First-principles data

PBEsol on HSE06 geometries predicts that interstitial Au in diamond cubic Si in Fd-3m (charge 0, spin 1/2, about Td symmetry) (remark: this charge is never the stable one; probably depends on the cell's size) has a net spin on all the Au atoms of 0.10 electrons and a net spin on all the Si atoms of 0.90 electrons.